When the (010) face of ordered Sn0.25Si0.75 (space group Fmm2, #42) (14.4-Å-thick slab passivated with hydrogen) is calculated with PBEsol, the electron affinity is 3.94 eV.